methylated a-SiO2 (SiOCH model) with 2.8 Si-CH3 and 1.4 OH per nm², reaction [C7H5O2]* + Ru(EtCp)2 → EtCp* + [C7H5O2]Ru(EtCp) (Ru(EtCp)2 = bis(ethylcyclopentadienyl)ruthenium) at a full inhibitor layer of benzoic acid (bound by PhCOOH + OH* → C7H5O2* + H2O; 0.7 per nm²), in-plane cell area 1.45 nm², pressure of the gas 10 Pa; transition-state theory on HSE06-D3(BJ)//r²SCAN+rVV10 (remark: not checked against measurements; a higher saddle may lie on the way; from a constrained structure, not a true saddle; one patch of a glass that a learned potential made; the slab may have a lower form; with estimated vibrations); log10 of the rate constant from the adsorbed state in s⁻¹ at 250 °C -27.8